1. largely disordered Y₃Tc/a-HfO₂, interfacial oxygen 4.5 nm⁻²: r2SCAN with HSE06 band edges (remark: a learned potential made the glass; doubtful) hole injection barrier 4.65 eV
2. ZnP₂(001) on MnTiO₃(101̄4): r2SCAN+rVV10 work of separation W_sep 0.76 J m-2, shortest interatomic distance across the interface 1.95 Å, interface dipole barrier 0.21 eV
3. WSi₂(110) on Si(111): r2SCAN+rVV10 shortest interatomic distance across the interface 2.45 Å
4. monoclinic Al₂O₃(100) contacted by Ti(0001): r2SCAN+rVV10 with HSE06 band edges (remark: this method failed a lab check: a barrier's change between two metals on one substrate) electron injection barrier 1.52 eV, hole injection barrier 5.12 eV
5. Ta(110) on GaN(10−10) (wurtzite structure): r2SCAN+rVV10 interfacial separation 2.05 Å
6. Y₅Ge₃/3C-SiC(110) contact: r2SCAN with HSE06 band edges (remark: this method failed its lab check) electron injection barrier 0.51 eV, hole injection barrier 1.71 eV
7. LaRh₂/4H-SiC(0001) contact: DFT (r2SCAN) γ_int 0.87 J m-2
8. film of AgAuF₄(100) on hexagonal GaN(112̄0): r2SCAN+rVV10 with HSE06 band edges valence band offset of AgAuF₄ with respect to GaN 0.17 eV, conduction band offset of AgAuF₄ with respect to GaN -0.73 eV
9. Bi(0001) on VB(111) (CrB structure): r2SCAN+rVV10 work of separation W_sep 1.27 J m-2, W_ad (capped at 2γ_metal) 0.62 J m-2, contact angle θ 0 degrees, interfacial separation 2.11 Å
10. boron replacing silicon at the interface of C54 TiSi₂(111) on Si(001), incorporated dose: 1.12x10^14 at/cm2: hybrid DFT (HSE06) (remark: another sort of site lies lower; a lone dopant may differ; an idealized interface; the same calculation in r2SCAN failed its lab check) Schottky barrier height change for electrons relative to the clean interface 0.09 eV
11. CaPb3 on Si(111): DFT (r2SCAN) γ_int 0.43 J m-2
12. crystalline NbAlN₂/a-ZrO₂, interfacial oxygen 7 nm⁻²: DFT (r2SCAN) (remark: a learned potential made the glass; this method failed its lab check) effective work function of the metal on the dielectric 4.585 eV
13. Sn(100) on cubic GeTe(110): r2SCAN+rVV10 (remark: this method failed a lab check: work of separation) work of separation W_sep 0.62 J m-2
14. monolayer SnO on VSe2: r2SCAN+rVV10 unrelaxed work of adhesion 0.239 J m-2, interfacial spacing 3.606 Å, contact work function 5.214 eV, vacuum level with the sheet relative to that without it -0.324 eV
15. film of Ba₃As₁₄(010) on CdBr₂(0001) [4H polytype]: r2SCAN+rVV10 with HSE06 band edges valence band offset of Ba₃As₁₄ with respect to CdBr₂ 3.08 eV, conduction band offset of Ba₃As₁₄ with respect to CdBr₂ 0.95 eV
16. a-Nb₀.₆Ga₀.₄O₂.₁ on 4H-SiC: r2SCAN with hybrid band edges (remark: a learned potential made the glass) valence-band offset ΔE_v (barrier for holes from 4H-SiC into Nb₀.₆Ga₀.₄O₂.₁) 2.631 eV